Calculated properties

crystal, system, functional, remark, core-level Co 2p3/2 binding-energy shift (relative to the substrate's own line) [eV]
"CoSi2(111) (bare, Si-Co-Si termination)", "surface Co atom (bonded to H and 7 Si; 0.6 Å below the adsorbate-free surface's top heavy atom) beside reacted SiH2(NEt2)2 (split into C8H21N2Si (on Co and Si) and H (on Co)), θ = 0.91 nm⁻²", PBEsol ΔSCF on r²SCAN+rVV10 geometries, "its lab check passed, but had no case like this; other products may be lower", 0.01
pristine cobalt (0001) substrate, "surface Co atom (bonded to 9 Co, and to Hf of the adsorbate; 0.2 Å below the adsorbate-free surface's top heavy atom) beside intact adsorbed HfCl4, θ = 1.19 nm⁻²", PBEsol ΔSCF on r²SCAN+rVV10 geometries, "its lab check passed, but had no case like this; about the mean of a spin-split line", 0.05